Computed values

Compound & Symmetry & Method & Computed dE_g/d ln V [eV] & Band gap pressure coefficient [meV per GPa] & Computed change in the minimum direct gap per unit volumetric strain [eV] \\
\hline
BaGe$_2$S$_5$ & Cm & r²SCAN+rVV10 & 2.35 & -73.8 & 1.61 \\
RbScS2 & R-3m & r²SCAN+rVV10 & 1.92 & -35.3 & -0.52 \\
rhombohedral Bi$_2$Se$_3$ & - & r²SCAN+rVV10 & 4.19 & -135.8 & 4.19 \\
half-Heusler LuAuSn & - & r2SCAN meta-GGA & -0.71 & 7.5 & -8.50 \\